First-principles data

crystal & symmetry & functional & result \\
\hline
Zn2MnSiO6 & P21 & r2SCAN+U & electron effective mass along [100] 1.3 m0; electron effective mass along b 5.5 m0 \\
Ba2CuUO6 & I4/mmm & DFT (r2SCAN) & magnitude of m$_s$(Cu) with SOC 0.64 μ_B \\